DFT results

Zr2PtPdAlGa (Amm2, orthorhombic) / HSE06 hybrid DFT / density of states within about 0.4 eV of the Fermi level: 0.490 states/eV per atom
TiMnSb (Pnma, orthorhombic), (0 0 1) slab, 11.7-Å-thick slab / r²SCAN+rVV10 (remark: doubtful: the run may have ended in a false, metastable or unconverged electronic or spin state) / work function: 3.96 eV
SrNb6Sn6 (P6/mmm, hexagonal), neutral missing niobium atom, 26-atom simulation cell, with respect to the elemental phases / r²SCAN-L (remark: doubtful: it includes the strain energy of another functional's geometry) / defect formation energy: 2.00 eV
Zr2FeIn (P4/mmm, tetragonal), (1 1 0) slab, 11.1-Å-thick slab / rMS-RPBEl / net moment: 0.12 μB/atom
La2Ir4ZnGe3 (P-4m2, tetragonal), neutral germanium antisite on the iridium site (site 1 of 3), 30-atom simulation cell, with respect to the elemental phases / MACE-MPA-0 (machine-learned potential) / defect formation energy: 1.32 eV
BaAg2Al (P63/mmc, hexagonal), (10-10) slab, 4.0-Å-thick slab / r²SCAN+SOC (remark: doubtful: it includes the strain energy of another functional's geometry) / surface energy: 0.91 J/m2
HfNi4P2 (P42/mnm), (001) surface, 3.5 Å film / DFT (PBEsol) / work function: 4.69 eV
Zr2TiMnS6 (R3, rhombohedral), neutral missing zirconium atom (site 1 of 2), 30 atoms per supercell / DFT (PBEsol) / density of states within about 0.4 eV of the Fermi level: 0.438 states/eV per atom / spin polarisation near the Fermi level: -7.02 % / net spin moment of the cell: 12.49 μB / largest spin moment on one atom: 3.740 μB
Ti3TaNb (C2/m, monoclinic) / SevenNet-l3i5 (machine-learned potential) / shear modulus (Hill average): 10.90 GPa / Young's modulus (Hill average): 31.81 GPa / Poisson's ratio (Hill average): 0.459 / longitudinal speed of sound in a polycrystal: 4.274 km/s / transverse speed of sound in a polycrystal: 1.175 km/s / elastic Debye temperature: 153.6 K
Hf7TiTa4Fe4 (C2/m) / MACE-MPA-0 (machine-learned potential) / transverse speed of sound in a polycrystal: 1.725 km/s / elastic Debye temperature: 223.0 K
CsTlCu2Cl4 (I222, orthorhombic), (0 1 0) slab, 7.9-Å-thick slab / HSE06 hybrid DFT / computed smallest direct gap: 4.801 eV
CoNiW2P4 (P-3m1, trigonal) / PET-OMat-S (machine-learned potential) / volume: 13.4 Å³/atom
TiAuAl, (11-20) surface slab, around 9 Å in thickness / r2SCAN meta-GGA / density of states within about 0.2 eV of the Fermi level: 0.926 states/eV per atom
ScCoPdZn (F-43m, cubic), neutral interstitial oxygen atom, 32-atom simulation cell, with respect to the elemental phases / DFT (PBEsol) / defect formation energy: -2.07 eV
Zn4S3Te (I-42m) / DFT (PBEsol) / hole mass (harmonic mean over directions): 0.306 m_e / shear modulus (Hill average): 31.27 GPa / Young's modulus (Hill average): 81.72 GPa / elastic constant C11: 96.62 GPa / elastic constant C12: 57.21 GPa / elastic constant C13: 57.67 GPa
BaPtZn3 (I4mm, tetragonal), neutral missing zinc atom (4-fold site), 25-atom simulation cell, with respect to the elemental phases / HSE06 hybrid DFT (remark: doubtful: it includes the strain energy of another functional's geometry) / defect formation energy: 0.68 eV
Zr3Fe2Au (P4/mmm, tetragonal), (1 0 1) slab, 5.9-Å-thick slab / HSE06 hybrid DFT (remark: doubtful) / largest spin moment on one atom: 2.561 μB
ordered Mg0.25Cd0.5Hg0.25Te (P3m1, trigonal), (11-20) slab, 6.9-Å-thick slab / DFT (PBEsol) / surface energy: 0.25 J/m2
Ag3In2Sn2 (C2/m, monoclinic), (1 1 0) slab, 9.0-Å-thick slab / rev-vdW-DF2 / density of states within about 0.2 eV of the Fermi level: 0.383 states/eV per atom
Ga6N5P (R3, rhombohedral) / PET-OMat-S+D3(BJ) (machine-learned potential) / elastic Debye temperature: 570.3 K
BaAu2O2 (I41/amd, tetragonal), neutral native oxygen interstitial, 30 atoms per supercell / r²SCAN+D3(BJ) (remark: doubtful) / computed widest gap near the Fermi level: 0.689 eV
Sc3Mo4 (I4/mmm, tetragonal), (0 0 1) slab, 12.6-Å-thick slab / HSE06 hybrid DFT / work function: 2.95 eV
ordered ZnS0.625Se0.375 (Pmm2, orthorhombic), gallium-for-zinc substitution (site 4 of 5), substitution level 1/16 / PET-OMat-S+D3(BJ) (machine-learned potential) / substitution energy: 1.05 eV
LaYNiCu (Amm2, orthorhombic), neutral missing yttrium atom, 24 atoms per supercell / r2SCAN meta-GGA / density of states within about 0.4 eV of the Fermi level: 0.782 states/eV per atom
CaInO2Cl (C2/m, monoclinic), (1 0 0) slab, 5.4-Å-thick slab / DFT (PBEsol) / ionization energy: 6.63 eV
CeFe2Ge2 (I4/mmm, tetragonal) / SCAN+rVV10 / density of states within about 0.4 eV of the Fermi level: 1.289 states/eV per atom
MgRh4Al3 (P4/mmm, tetragonal), neutral missing magnesium atom, 32 atoms per supercell / r²SCAN+SOC / density of states within about 0.4 eV of the Fermi level: 0.254 states/eV per atom
CuInSi2O6 (R3, rhombohedral), cadmium-for-copper substitution, substitution level 1/4 / r2SCAN meta-GGA / computed widest gap near the Fermi level: 0.557 eV / computed gap between filled and empty levels: 0.000 eV
Ir2Ni3 (R-3m, rhombohedral), (10-11) slab, 6.8-Å-thick slab / DFT-LDA / density of states within about 0.2 eV of the Fermi level: 1.900 states/eV per atom / spin polarisation near the Fermi level: -24.43 % / largest spin moment on one atom: 0.617 μB
Hf3MoRu2 (P4/mmm, tetragonal), (1 1 0) slab, 11.4-Å-thick slab / HSE06 hybrid DFT / density of states within about 0.2 eV of the Fermi level: 0.644 states/eV per atom
MnIr2Al4 (R-3m, rhombohedral), (0001) slab, 13.4-Å-thick slab / HSE06 hybrid DFT / computed band gap: 0.00 eV
Cu3Au-type MnNi3, lithium-for-manganese substitution, substitution level 1/8 / r2SCAN meta-GGA / substitution energy: 1.25 eV